First-principles data

| compound | space group | functional | result | experiment |
|---|---|---|---|---|
| Pb7Al16CrSe16S16 | P2 | HSEsol | theoretical density 4.59 g/cm^3 | - |
| rubidium hexaiodoplatinate | Fm-3m | DFT-r2SCAN | theoretical density 5.09 g/cm^3; energy relative to competing phases -48 meV/atom; energy of cohesion 2.56 eV per atom | - |
| Ir8Zn4GaSi3 | P4/mmm | DFT-r2SCAN | theoretical density 15.17 g/cm^3; energy relative to competing phases 47 meV/atom; energy of cohesion 5.44 eV per atom; N(E_F) 0.30 per eV per atom | - |
| CaAg3HfTa3O12 | R3c | DFT-r2SCAN | theoretical density 8.60 g/cm^3; energy relative to competing phases 35 meV/atom; energy of cohesion 6.35 eV per atom | - |
| Cs2Cd6Te7 | P42nm | r²SCAN+rVV10 | theoretical density 5.37 g/cm^3; energy relative to competing phases 94 meV/atom; energy of cohesion 2.44 eV per atom | - |
| LaTi7N8 | Fm-3m | DFT-r2SCAN | theoretical density 5.78 g/cm^3; energy of cohesion 6.35 eV per atom; N(E_F) 0.445 per eV per atom | - |
| LuScIn4O4 | R-3m | DFT-r2SCAN | theoretical density 6.81 g/cm^3; energy relative to competing phases 84 meV/atom; energy of cohesion 5.09 eV per atom; N(E_F) 0.15 per eV per atom | - |
| gadolinium oxide | R-3c | DFT-r2SCAN | theoretical density 7.87 g/cm^3; energy relative to competing phases 49 meV/atom; energy of cohesion 6.99 eV per atom | Gd2O3 (Ia-3): density = 7.407 g/cm³ (291 K, pycnometry) |